Computed values

| crystal | space group | system | method | result |
|---|---|---|---|---|
| PbMnCl6 | Pmma, orthorhombic | on the lattice of PbTiCl6 | HSE06 hybrid DFT | largest atomic spin magnetic moment 4.018 Bohr magnetons |
| ScSbSe2Te | R3m | +1.6% biaxial strain in the (0001) plane | PBE+D3(BJ) | computed energy band gap 0.00 eV |
| HfZrSi4 | P2/c | - | MACE-MPA-0 (machine-learned potential) | formation energy -0.50 eV atom⁻¹ |
| GeSi5N8 | I-4, tetragonal | -1% biaxial strain in the (110) plane | DFT-LDA | CBM effective mass 0.62 mₑ |